Computed values

formula & space group & system & method & remark & result \\
\hline
tetragonal Cd1 La1 Mg3 Sr3 & I4mm & - & vdW-DF-cx & - & DOS within ~0.4 eV of EF 0.882 states/eV per atom \\
rhombohedral Ag4 Pt1 & R-3m & - & r2SCAN+SOC & - & DOS within ~0.4 eV of EF 0.321 states/eV per atom \\
rhombohedral Cu4 Mg3 Zr1 & R-3m & Sc-for-Zr substitution (Sc_Zr), site fraction 1/4 & hybrid DFT (HSE06) & - & DOS within ~0.4 eV of EF 0.362 states/eV per atom \\
cubic Al2 Rh1 Ru1 & Fm-3m & Ir-for-Rh substitution (Ir_Rh), site fraction 1/8 & DFT (LDA) & doubtful & DOS within ~0.4 eV of EF 0.424 states/eV per atom \\
tetragonal In9 Mg2 Sr1 & P4/mmm & neutral missing In atom (V_In) (site 1 of 4), 24-atom host supercell & HSE12s & - & DOS within ~0.4 eV of EF 0.391 states/eV per atom \\
rhombohedral Ag2 Al3 Cu2 & R3m & - & DFT-PBEsol & - & DOS within ~0.4 eV of EF 0.280 states/eV per atom \\
cubic O3 Se5 Zn4 & P-43m & - & DFT (LDA) & - & DOS within ~0.4 eV of EF 0.941 states/eV per atom \\
tetragonal Co1 Mn4 Ti5 & P4/mmm & - & r2SCAN+rVV10 & doubtful & DOS within ~0.4 eV of EF 0.770 states/eV per atom; electron spin polarization in an energy window around EF -55.48 %; maximum local spin moment 2.044 μ_B \\
A15 V3Ir & Pm-3n & - & N12 & - & DOS within ~0.4 eV of EF 0.899 states/eV per atom \\
Sn8Ge7Si & P1 & Al substituting for Ge (site 6 of 7), 1 in 14 & DFT-PBEsol & - & DOS within ~0.4 eV of EF 0.147 states/eV per atom \\
monoclinic C1 Ge3 Si1 & Cm & Al-for-Si substitution (Al_Si) (next to 1 C), Al doping level: 16.7% & DFT-PBEsol & - & DOS within ~0.4 eV of EF 0.092 states/eV per atom \\
trigonal Pt1 Se2 Te2 Zr1 & P-3m1 & neutral missing Se atom (V_Se), 24-atom host supercell & mBEEF & - & DOS within ~0.4 eV of EF 0.356 states/eV per atom \\
CuZr2Sb3 & P-4m2 & - & DFT (r2SCAN) & - & DOS within ~0.4 eV of EF 0.502 states/eV per atom \\
cubic La3 Te4 & I-43d & neutral Ar at an interstitial site (Ar_i), 28-atom host supercell & DFT-PBEsol & - & DOS within ~0.4 eV of EF 0.665 states/eV per atom \\
tetragonal P2 Sc1 Zr1 & P4/mmm & - & DFT-PBEsol & - & DOS within ~0.4 eV of EF 0.330 states/eV per atom \\
monoclinic Sb2 Sc3 Te1 & C2/m & As-for-Sb substitution (As_Sb), site fraction 1/10 & DFT (r2SCAN) & - & DOS within ~0.4 eV of EF 0.402 states/eV per atom \\
orthorhombic Co1 Fe4 Ni2 & Fmm2 & - & BEEF-vdW & - & DOS within ~0.4 eV of EF 0.990 states/eV per atom; electron spin polarization in an energy window around EF -45.21 %; maximum local spin moment 2.650 μ_B \\
tetragonal Au1 Pd1 Zr2 & P4/mmm & - & r2SCAN+SOC & - & DOS within ~0.4 eV of EF 0.965 states/eV per atom \\
trigonal C6 Si3 Ta2 Ti1 & P3m1 & B-for-C substitution (B_C) (site 5 of 6), site fraction 1/18 & HSE03+SOC & - & DOS within ~0.4 eV of EF 0.258 states/eV per atom \\
Co4Pd2PtMn2 & C2/m & - & DFT (r2SCAN) & - & DOS within ~0.4 eV of EF 0.675 states/eV per atom; electron spin polarization in an energy window around EF -54.89 %; maximum local spin moment 3.720 μ_B \\
tetragonal Ca1 Co2 Ge1 Si1 & I4mm & - & DFT (r2SCAN) & - & DOS within ~0.4 eV of EF 0.440 states/eV per atom \\
tetragonal Mg1 Sc1 Y2 & P4mm & - & hybrid DFT (HSE06) & - & DOS within ~0.4 eV of EF 1.054 states/eV per atom \\
cubic Ir1 Mn3 & Pm-3m & neutral missing Mn atom (V_Mn), 32-atom host supercell & DFT-PBEsol & doubtful & DOS within ~0.4 eV of EF 1.038 states/eV per atom; electron spin polarization in an energy window around EF 3.49 %; M_tot per cell 11.5 μ_B; maximum local spin moment 2.134 μ_B \\
trigonal Ga3 N2 P1 & P3m1 & In-for-Ga substitution (In_Ga) (next to 1 N), site fraction 1/12 & DFT (r2SCAN) & - & DOS within ~0.4 eV of EF 0.069 states/eV per atom \\